Computed values

Cs7Fe4F15 (P21/c), ion: F, by: vacancy, directions: 3 by a learned potential (on structures that it relaxed and DFT didn't) -> Em(V_F) for 3D percolation (MLIP) 0.875 eV